First-principles data

an O vacancy near the interface of amorphous HfO2 on amorphous InGa3Zn2O8, 0.2 Å into the amorphous HfO2 from interface 1, total charge +2, reaction: H in the O vacancy + H on a nearby anion → the vacancy + H2 | HISS (remark: one path at one site in one model; an end point may not be fully relaxed; the products have a lower arrangement; not checked against measurements) | reverse barrier 0.51 eV
α-cristobalite SiO2(101) with 4.9 single silanols per nm², surface O atom (bonded to H and Si, and to Al of the adsorbate; 0.1 Å below the adsorbate-free surface's top heavy atom) beside the adsorbed product of the step O-AlMe2* + NH3 → O-AlMe(NH2)* + CH4 (earlier: AlMe3 monomer binds at O-H and loses Me as CH4), coverage 0.61 per nm² | HSE06 ΔSCF on r²SCAN+rVV10 geometries (remark: its lab check passed, but had no case like this; the product may have lower forms) | O 1s core-electron binding energy (CEBE) from the adsorbate-free substrate's vacuum level on a scale anchored to one measured line 540.09 eV | oxygen 1s core-electron binding energy shift (ΔCEBE) from the same level in the substrate 2.13 eV
Pca2₁ HfO₂ with Sc on 6.25% and W on 3.12% of the cation sites, stress-free, one Hf₂₉Sc₂WO₆₄ SQS, monodomain, 1 = long axis, 3 = polarization direction with fluorite as the nonpolar reference | HSE06 hybrid DFT (remark: not checked against measurements) | d33 -1.7 pm/V | d31 -5.5 pm/V | d32 -1.5 pm/V | d15 -4.4 pm/V | d24 5.4 pm/V | d33,f piezo coefficient of a clamped thin film (c-axis direction) -3.47 pm/V
amorphous In-Zn oxide (In:Zn = 1:3), Zn atom (bonded to 4 O; 3.97 Å from the defect) at interstitial H (charge -1; as H on metal; nearest metals Zn at 1.6 Å, Zn at 1.8 Å, Zn at 1.8 Å, Zn at 2.5 Å and Zn at 3.3 Å) | LAK on r²SCAN geometries (remark: such values missed their lab check; a learned potential made the glass; usually not the lowest form at this charge) | nuclear quadrupole coupling constant C_Q of ⁶⁷Zn 20.2 MHz
θ-aluminum(III) oxide (C2/m), vacancy on the Al sublattice complexed with N on the O site, charge-state-specific ground-state geometry | HSE06 hybrid DFT (remark: the supercell may bias an open shell's anisotropy; not checked against measurements) | E_f(strained) − E_f(unstrained) for q = -2 at EF = E_VBM, hydrostatic ΔV/V0 = -1.5% -12 meV | E_f(strained) − E_f(unstrained) for q = -2 at EF = E_VBM, hydrostatic ΔV/V0 = +1.5% -6 meV | E_form(ε_biax = -2%) − E_form(ε_biax = 0), (001) plane, q = -2, EF = EV -328 meV | E_form(ε_biax = +2%) − E_form(ε_biax = 0), (001) plane, q = -2, EF = EV 216 meV | formation energy change ΔE_form at the VBM for defect charge -2 (uniaxial stress ∥ [100], -1% strain) 42 meV | formation energy change ΔE_form at the VBM for defect charge -2 (uniaxial stress ∥ [100], +1% strain) -46 meV
Pt (Fm-3m), 1/2⟨110⟩ 60° dislocation, Burgers vector 1/2⟨110⟩, line along ⟨110⟩, glide plane (111), dipole array with cores 22 Å apart | RPBE on PBEsol geometries (remark: not checked against measurements) | dislocation energy per unit length, including core and elastic contributions 0.681 eV/Å
magnesium monoxide (Fm-3m), under [111] uniaxial tensile stress | DFT (PBEsol) (remark: past the first instability in r2SCAN) | true tensile stress at 47.5% strain 71.7 GPa | true tensile stress at 50% strain 70.9 GPa
P42/nmc tetragonal Hf₀.₅Zr₀.₅O₂, Lu on 6.25% of cation sites, compensating O vacancies on 1.56% of O sites, on a (111) polar-phase template at -2% epitaxial strain, in its own energetically favored orientation, one Hf₁₅Zr₁₅Lu₂O₆₃ quasirandom configuration | r2SCAN meta-GGA (remark: the same calculation in r2SCAN+rVV10 missed its lab check; the tetragonal cell is distorted, and is tetragonal only on average) | average low-frequency dielectric constant at constant strain 33.9 | static κ normal to the film at fixed strain, fourfold axis about 55° off the film normal 34.7 | lowest principal static dielectric constant at constant strain 19.4 | intermediate principal clamped static permittivity ε^S 40.3 | largest principal static relative permittivity ε^S 42.0
pristine (100) surface of TiN, dicarbonyl(methylcyclopentadienyl)(nitrosyl)molybdenum adsorbed on a full inhibitor layer of acetylacetone (enol) (bound by Hacac → C5H7O2* + ½ H2; 3.4 per nm²), 1.78 nm² surface unit cell | rev-vdW-DF2//r²SCAN+rVV10 (remark: not checked against measurements; its electronic state is in doubt) | molecular adsorption energy, E(surface + molecule) − E(surface) − E(molecule) -0.45 eV
H-passivated Si(100)-2×1 with each dimer atom bonded to one H, reaction Si-H* + MoO2Cl2 → Si-MoO2Cl* + HCl at a full inhibitor layer of butylphosphonic acid (bound by BuPO3H2 + H* → PC4H10O3* + H2; 5.1 per nm²), less one molecule per cell,, lateral cell area 1.18 nm², under 10 Pa of gas | transition-state theory on optB88-vdW//r²SCAN+rVV10 (remark: not checked against measurements; a higher saddle may lie on the way; from a constrained structure, not a true saddle; the true top may be higher; with estimated vibrations) | log10 k_fwd (k_fwd in s⁻¹, adsorbed reactant) at 400 °C -8.5
clean Co(0001), surface Co atom (bonded to 9 Co, and to 2 Si of the adsorbate; 0.1 Å above the adsorbate-free surface's top heavy atom) beside reacted Si2Cl6 (split into Cl3Si2 (on Co) and 3 × Cl (on Co)), at a coverage of 1.19/nm² | r²SCAN on r²SCAN+rVV10 geometries (remark: other products may be lower) | ground-state q_Bader(Co) -0.25 e | Bader charge of Co with the core hole (hole charge included) -0.24 e | on-site spin magnetic moment μs of Co (ground state, no core hole) 1.32 Bohr magnetons | μ_spin(Co) with the core hole 0.24 Bohr magnetons
the gas-phase reaction MoOI3 → MoOI2 + I | optB88-vdW//PBE0-D3(BJ) (remark: not checked against measurements) | reaction enthalpy at 298 K 238.2 kJ/mol
gas-phase ligand-exchange reaction AlH(CH₃)₂ + SiH₂I₂ → Al(CH₃)₂I + SiH₃I | CCSD(T)//ωB97X-D3(BJ) (remark: not checked against measurements; its basis overbinds saddles with such heavy atoms, so the barrier is probably too low) | enthalpy barrier at 298 K with respect to the free reactants on the singlet potential energy surface -3.4 kJ/mol
oxygen vacancy in amorphous gallium–zinc oxide (Ga:Zn atomic ratio 1:2) | r2SCAN meta-GGA (remark: a learned potential made the glass; probably too shallow; leaves out levels buried in the valence band) | inter-site standard deviation of the occupied defect-state Kohn-Sham eigenvalue, charge 0 0.28 eV
dinickel silicide (Pnma), exchange of a host Ni atom with a neighboring Ni vacancy, Ni(4c) → equivalent Ni(4c), d = 2.54 Å, jump vector (-0.5, 0, -0.09) in units of a, b, c, nearest neighbor Si at 2.32 Å | LAK + a wind-force scattering model (remark: the same calculation in r2SCAN missed its lab check; its sign is often wrong in transition metals) | electromigration wind-force coefficient K, Z*_wind × ρ, with j parallel to the jump vector (negative = force in the direction of electron flow) -163 μΩ cm
clean W(110), reaction Hf(NEtMe)4 → Hf(NEtMe)3* + NEtMe* (Hf(NEtMe)4 = tetrakis(ethylmethylamido)hafnium) at a full inhibitor layer of ethanol (bound by EtOH → C2H5O* + ½ H2; 6.7 per nm²), lateral cell area 1.48 nm², under 10 Pa of gas | transition-state theory on rev-vdW-DF2//r²SCAN+rVV10 (remark: not checked against measurements; from a constrained structure, not a true saddle; the final products' energy is unknown; the inhibitors move aside, over an unknown barrier; with estimated vibrations) | base-10 logarithm of the per-site net rate in s⁻¹ at 150 °C, assuming no competing reactions -69.1 | base-10 logarithm of the per-site net rate in s⁻¹ at 250 °C, assuming no competing reactions -57.3 | base-10 logarithm of the per-site net rate in s⁻¹ at 350 °C, assuming no competing reactions -49.2